Simulation summary

* zinc-blende GaP, oxygen on the phosphorus site next to silicon on the gallium site, charge state 0: r2SCAN meta-GGA Q_Ga (Bader, single atom at r = 4.0 Å from the defect centre) 0.79 e, Q_P (Bader, single atom at r = 4.4 Å from the defect centre) -0.81 e, Q_Ga (Bader, single atom at r = 5.1 Å from the defect centre) 0.80 e, Q_Ga (Bader, single atom at r = 5.7 Å from the defect centre) 0.79 e
* H-terminated Si0.5Ge0.5(100)-(2×1) (one H per dimer atom), Ga atom (in C2H6Ga; bonded to 2 C, and to Si of the surface) of the adsorbed product of the step Si-H* + GaMe3 → Si-GaMe2* + CH4, adsorbate coverage of 0.82 per nm²: r²SCAN on r²SCAN+rVV10 geometries (remark: one random arrangement of the alloy; the product may have lower forms) Bader atomic charge q(Ga) in the electronic ground state 0.96 e, final-state Bader charge of Ga, including the core-hole charge 0.86 e, change in adsorbate Bader electron population from the ground state to the core-hole state (overestimates electron transfer) 0.75
* β-Ga2O3 [C2/m], lithium on the gallium site next to an oxygen vacancy, charge state -2, O site with 3 Ga neighbours at 1.84–1.94 Å and Ga site with 6 O neighbours at 1.94–2.07 Å: r2SCAN meta-GGA (remark: the vacancy's electrons may be shared out unevenly) Q_Ga (Bader, single atom at r = 3.2 Å from the defect centre) 1.89 e, O Bader charge averaged over 2 atoms located 3.7 Å from the center of the defect -1.30 e, Q_Ga (Bader, single atom at r = 3.7 Å from the defect centre) 2.00 e
* MgO [Fm-3m], B on Mg's site next to Ga on Mg's site, charge 0, atom: Ga with 4 O at 1.87 to 2.42 Å and 1 B at 1.91 Å, part of the defect: r2SCAN meta-GGA ground-state q_Bader(Ga) 1.21 e
* bare, distorted (100) surface of cubic TaN, Ga atom (bonded to 3 C, and to N of the surface) of intact adsorbed GaMe3, adsorbate coverage of 0.65 per nm²: r²SCAN on r²SCAN+rVV10 geometries (remark: the thin slab distorts; the surface is metastable, as it has a lower form) Bader atomic charge q(Ga) in the electronic ground state 1.31 e, final-state Bader charge of Ga, including the core-hole charge 1.57 e, change in adsorbate Bader electron population from the ground state to the core-hole state (overestimates electron transfer) 0.47